DFT results

With r²SCAN, we obtain for a Ga atom (bonded to 5 O; 2.52 Å from the defect) at interstitial H (charge +1; as a hydroxyl; nearest metals Ga at 2.4 Å, Ga at 2.5 Å, Ga at 2.6 Å, Ga at 3.0 Å and Ga at 3.4 Å) in amorphous In-Ga oxide (In:Ga = 1:5) (remark: not checked against measurements; a learned potential made the glass; without the cell's charged background, about 0.2 eV higher per unit of positive charge; with the core hole its sign may differ) an initial-state Ga 1s binding-energy shift (relative to its element's mean in the defect-free film) of 0.47 eV and an initial-state Ga 1s binding-energy shift (relative to the same atom without the defect) of 0.17 eV.